DFT results

Q: What does r2SCAN+rVV10 give for the reaction ZnEt* → Zn* + Et* (further dissociation; following ZnEt2 → ZnEt* + Et*; the grafted Zn is bonded to one N of the surface) on uncovered TiN(100) surface (lateral cell area of 1.16 nm²)?
A: The qB(reacting Ti, TS) is 1.94 e, the qB(reacting Zn, TS) is 0.08 e and the qB(reacting C, TS) is -0.42 e.